DFT results

r2SCAN gives Ag<sub>2</sub>SeI<sub>4</sub> (I4/m) (fixed Ag<sub>2</sub>TeI<sub>4</sub> cell) a static ε<sub>r</sub> of 13.1.
PBEsol+DMFT predicts that W<sub>2</sub>Ni<sub>4</sub>Al<sub>3</sub>Ge<sub>3</sub> (I4/mmm) has a theoretical energy gap of 0.00 eV.